Calculated properties

At the r2SCAN level, Y2Ir3Ge5 (Ibam) shows an average Bader charge of Y of 1.78 e, an average Bader charge of Ir of -1.25 e and an average Bader charge of Ge of 0.04 e.

At the r²SCAN+U level, HoCrO4 (I4122) shows an average Bader charge of Ho of 2.27 e, an average Bader charge of Cr of 2.11 e and an average Bader charge of O of -1.10 e.

At the r2SCAN level, ScCo5Zn7 (Imm2) shows an average Bader charge of Sc of 1.61 e, an average Bader charge of Co of -0.28 e and an average Bader charge of Zn of -0.03 e.

According to r2SCAN, La3Sc2Ag3 (Immm) has an average Bader charge of La of 1.07 e, an average Bader charge of Sc of 0.66 e and an average Bader charge of Ag of -1.51 e.

According to r2SCAN, La2Rh3AuSn4 (P-4m2) has an average Bader charge of La of 1.60 e, an average Bader charge of Rh of -1.05 e, an average Bader charge of Au of -0.95 e and an average Bader charge of Sn of 0.22 e.

At the r2SCAN level, Bi2TiO5 (Pnma) shows an average Bader charge of Bi of 2.00 e, an average Bader charge of Ti of 2.26 e and an average Bader charge of O of -1.25 e.

According to r2SCAN, LiNiUSe3 (P21/m) has an average Bader charge of Li of 0.90 e, an average Bader charge of Ni of 0.25 e, an average Bader charge of U of 1.91 e and an average Bader charge of Se of -1.02 e.

According to r²SCAN+rVV10, SrCaPdAl (R3m) has an average Bader charge of Sr of 1.10 e, an average Bader charge of Ca of 0.93 e, an average Bader charge of Pd of -2.63 e and an average Bader charge of Al of 0.60 e.

At the r²SCAN+rVV10 level, K2MgSiTe4 (I-42m) shows an average Bader charge of K of 0.79 e, an average Bader charge of Mg of 1.60 e, an average Bader charge of Si of 0.85 e and an average Bader charge of Te of -1.01 e.

At the r2SCAN level, CaPd4P2 (Cmmm) shows an average Bader charge of Ca of 1.43 e, an average Bader charge of Pd of -0.21 e and an average Bader charge of P of -0.30 e.

At the r2SCAN level, Na3Ag2Sn4 (C2/m) shows an average Bader charge of Na of 0.83 e, an average Bader charge of Ag of -0.50 e and an average Bader charge of Sn of -0.37 e.

According to r²SCAN+rVV10, NaOH·H2O (Pbca) has an average Bader charge of Na of 0.88 e, an average Bader charge of O of -1.35 e and an average Bader charge of H of 0.61 e.